First-principles data

Ni3Co3Fe2 (P4mm) by SevenNet-l3i5 (machine-learned potential) → elastic constant C44 118.5 GPa
Ga7P4Sb3 (R3) by DFT (PBE) → elastic constant C44 35.71 GPa, highest Γ-point phonon frequency of the simulation cell 342.0 cm^-1, Hill-averaged Poisson ratio 0.229, empirical Vickers hardness estimate 6.026 GPa, polycrystalline P-wave velocity 4.883 km/s, polycrystalline shear wave velocity 2.894 km/s
Mg2CdZnO4 (P3m1) by MACE-MPA-0+D3(BJ) (machine-learned potential) → elastic constant C44 24.78 GPa, Hill-averaged Poisson ratio 0.379, polycrystalline P-wave velocity 5.803 km/s, polycrystalline shear wave velocity 2.566 km/s, θ_D from elastic constants 366.6 K
MoO3 (P6/mmm) by SevenNet-l3i5 (machine-learned potential) → elastic constant C44 44.79 GPa